DFT results

Crystal  Symmetry  Case  Theory  Result
Ge1 S1 Se1  No. 164  -  LDA  stiffness matrix element C33 33.12 GPa; stiffness matrix element C44 10.38 GPa
Mo1 S1 Se3 W1  -  isolated sheet  PBEsol  a-axis length 3.235 Å; b 5.600 Å; mean distance to the closest neighbouring atom 2.456 Å; distance between the outermost atomic planes 3.386 Å